First-principles data

formula; case; method; remark; result
otherwise H-covered Si(001)-2×1, with one Ge atom just under the site; reaction Cl* + H* → HCl(g) (recombinative desorption) at the two atoms of one dimer (Si-Cl and Si-H), 2.36 nm² cell; ωB97M-V//r2SCAN+rVV10 with a CCSD(T) cluster correction; not checked against measurements; reaction energy including product desorption 3.04 eV
β-Si3N4(0001) surface terminated with 6.0 OH nm⁻² and 6.0 NH nm⁻²; reaction N-H* + RuO4 → N-RuO3(OH)*, cell footprint 1.50 nm²; optB88-vdW//r2SCAN+rVV10; "not checked against measurements; the slab has a lower form"; reaction energy from the separated reactants to the adsorbed products 1.24 eV